HISS gives the In<sub>Hf</sub> defect in monoclinic HfO<sub>2</sub> (P2<sub>1</sub>/c, #14) (net spin 2 μB at charge +1 and 1 μB at charge 0) (remark: the same atoms are lower as another defect; such values missed their lab check) an effective harmonic phonon energy of the q = +1 potential energy curve in the +1/0 configuration coordinate diagram of 27 meV, a Franck–Condon relaxation energy in charge state 0 after a vertical transition from charge state +1 of 1.37 eV, a Huang–Rhys factor S for relaxation in charge state 0 from the geometry of charge state +1 of 41, an effective harmonic phonon energy of the q = 0 potential energy curve in the +1/0 configuration coordinate diagram of 29 meV and a photoluminescence linewidth at 0 K for recombination of a conduction-band electron with the defect in charge state +1 of 0.53 eV.